Simulation summary

Within the Bethe-Salpeter equation for an X-ray absorption spectrum (on r2SCAN's bands), beta-NbON is found to have a cross-section at the first peak of the N K edge by the Bethe-Salpeter equation of 1.63 Mb.

Within r2SCAN+rVV10, Ca5Au2 (C2/c) is found to have a contrast of the reflectance between polarisations at 1550 nm of 2 points.

RbNa2HoI6 (C2) was studied in HSE06 (remark: 4f levels left out), where its theoretical least direct gap equals 4.65 eV.

RaF2 (Fm-3m) was studied in r2SCAN+rVV10, where its net magnetic moment equals 0.00 μB/atom.